DFT results

formula  case  functional  remark  minimum O-Ti distance between adsorbate O and surface Ti [angstrom]
benzaldehyde adsorbed on TiN(111), with a full layer of O in the places of the next N  molecularly adsorbed at 1.08 per nm²  rev-vdW-DF2  an idealized termination; a bond of the surface opens  1.92